DFT results

CsSb₂ in C2/m was studied in r2SCAN+rVV10, where its CBM effective mass equals 0.21 m0.

CuSSmTe in Pbca was studied in DFT-r2SCAN, where its CBM effective mass equals 0.33 m0.

Cl₇Cs₃Cu₂ in Ccce was studied in r2SCAN+rVV10, where its CBM effective mass equals 7.70 m0.

EuLiO₉P₃ in P-1 was studied in DFT-r2SCAN, where its CBM effective mass equals 0.53 m0.

Al₂Se₃ (aluminium selenide) in Cc was studied in r2SCAN+rVV10, where its CBM effective mass equals 0.40 m0.

Gd2TiO5 in Pnma was studied in DFT-r2SCAN, where its CBM effective mass equals 2.60 m0.

Na3CeY2Se6 in C2/m was studied in r2SCAN+rVV10, where its CBM effective mass equals 0.80 m0.

Within r2SCAN+rVV10, ScSe₂Tl in P6₃/mmc is found to have a CBM effective mass of 1.00 m0.